First-principles data

Cu (Fm-3m), dissolved Mo by PBEsol on r2SCAN geometries (remark: the same calculation in r2SCAN missed its lab check on differences between solutes) -> Q_vac (equilibrium, from the most stable site) 2.14 eV